First-principles data

- ordered Zn₀.₅Hg₀.₅S [P3m1, trigonal], cell parameters taken from ZnHgSe₂: PBEsol (remark: without LO-TO splitting) highest phonon wavenumber at q = 0 (without LO–TO splitting) 271 cm-1
- GaAl₂N₃ [Imm2, orthorhombic]: PET-OMAD-S (machine-learned potential) (remark: without LO-TO splitting) highest phonon wavenumber at q = 0 (without LO–TO splitting) 707 cm-1
- Sr2AlTaO6 [Fm-3m], on the lattice of Ba2AlTaO6: SG4 (remark: without LO-TO splitting) highest phonon wavenumber at q = 0 (without LO–TO splitting) 788 cm-1
- NbTi₅C₆ [P-3m1, trigonal], -1.5% strain applied along the [0001] axis: r2SCAN (remark: without LO-TO splitting) highest phonon wavenumber at q = 0 (without LO–TO splitting) 742 cm-1
- InCu₂Bi [Pm, monoclinic], under 8 GPa pressure: PBEsol (remark: without LO-TO splitting) highest phonon wavenumber at q = 0 (without LO–TO splitting) 223 cm-1
- CdB2GeO6 [R-3]: revPBE0 (remark: without LO-TO splitting) highest phonon wavenumber at q = 0 (without LO–TO splitting) 1252 cm-1
- CaPd2AsP3 [Imm2]: BEEF-vdW (remark: without LO-TO splitting) highest phonon wavenumber at q = 0 (without LO–TO splitting) 479 cm-1
- ZnIn2GeN4 [I-42m]: MACE-MPA-0+D3(BJ) (machine-learned potential) (remark: without LO-TO splitting) highest phonon wavenumber at q = 0 (without LO–TO splitting) 677 cm-1